First-principles data

According to PET-OMat-S (machine-learned potential), Hf2TaWSi2 (P2_1/m) (superlattice, 4/4 stacking) has a bulk modulus B0 of 181 GPa.
At the optB88-vdW level, CaCu2Sn2 (C2/m) shows a density of states N(E) averaged over approximately EF ± 0.4 eV of 0.367 states/eV per atom.
According to r²SCAN, NaPoSeS (P2/c) (superlattice, 2/2 stacking) (remark: doubtful) has a density of states N(E) averaged over approximately EF ± 0.4 eV of 0.225 states/eV per atom.
At the HSE06 level, Cr2TiTe2Se2 (Cm) (superlattice, 1/1 stacking) shows a net spin moment of 1.14 Bohr magnetons per atom.
According to HSE06, Mg2Pd3Au3 (Pmm2) (1 + 1 superlattice) has a density of states N(E) averaged over approximately EF ± 0.4 eV of 0.240 states/eV per atom.
At the GGA-PBEsol level, GdCu2 (Imma) shows a formation enthalpy of -0.23 eV atom⁻¹.
At the WC level, TiNbCu4Al2 (P4/mmm) (superlattice, 1/1 stacking) shows a density of states N(E) averaged over approximately EF ± 0.4 eV of 0.575 states/eV per atom, a spin polarization P close to the Fermi level of 1.86 % and a largest on-site spin moment of 0.518 μB.
At the optB88-vdW level, Au2In3 (P-3m1) (remark: doubtful: it includes the strain energy of another functional's geometry) shows a formation enthalpy of -0.10 eV atom⁻¹.
According to r2SCAN+SOC, GdLuO3 (P3m1) (superlattice, 1/1 stacking) has a net spin moment of 1.40 Bohr magnetons per atom.
According to GGA-PBEsol, TiTaBi (P4/nmm) has an elastic modulus C44 of 73.31 GPa, a maximum phonon frequency at Γ (simulation cell) of 264.0 1/cm, a Hill-averaged Poisson ratio of 0.272, a longitudinal sound velocity vl (polycrystalline) of 4.266 km s⁻¹, a transverse elastic wave velocity in the polycrystal of 2.386 km s⁻¹ and a Debye temperature from elastic wave velocities of 295.0 K.
According to mBEEF, a freestanding sheet of BSe (bilayer, one layer rotated by 180°, Se directly above Se) has a conduction band minimum below the vacuum level of 2.98 eV.
At the r²SCAN level, CdTiAlGa (Pmmm) (superlattice, 1/1 stacking) shows a density of 6.398 g/cm^3, a mean nearest-neighbor separation of 2.847 Å, a unit-cell parameter a of 3.973 Å, a unit-cell parameter b of 4.080 Å, a cell length c of 4.115 Å and an average distance from Ga to its 12 nearest neighbors of 2.868 Å.
According to vdW-DF, Ti4GeC2P (P-6m2) has a computed energy gap of 0.00 eV.
At the PET-OMat-S (machine-learned potential) level, Hf2CoPd (Amm2) shows a formation enthalpy of -0.52 eV atom⁻¹.
According to HSE06, HfZrTiRuN4 (Pm) (2 + 2 superlattice) has a computed energy gap of 0.00 eV.
According to TM, NbMoN2 (P63/mmc) has a density of states N(E) averaged over approximately EF ± 0.4 eV of 0.285 states/eV per atom.
At the r²SCAN level, LaRh2Si2O (I4/mmm) shows a formation enthalpy of -1.58 eV atom⁻¹.
According to HSE06, Rb2CuAuC4 (P4/mmm) (superlattice, 1/1 stacking) has a median photon energy of the optical transitions of 6.380 eV.
At the r²SCAN level, La2AgAuO4 (P2) (superlattice, 2/2 stacking) shows a hole eff. mass (directional harmonic avg.) of 0.773 m_0.
At the rev-vdW-DF2 level, WNbS4 (P-6m2) shows a formation enthalpy of -1.08 eV atom⁻¹.
According to r²SCAN, TaV5 (P-3m1) has a density of states N(E) averaged over approximately EF ± 0.4 eV of 1.534 states/eV per atom.
According to r²SCAN, La4Pd4CuAg (Pmmm) (superlattice, 1/1 stacking) has a cell volume per atom of 23.9 Å3/atom.
According to LDA, PuIr3B2 (P6/mmm) has a net spin moment of 0.85 Bohr magnetons per atom.
At the LDA level, Mg2TiVIr2Zn2 (P-4m2) (superlattice, 1/1 stacking) shows a bulk modulus B0 of 168 GPa.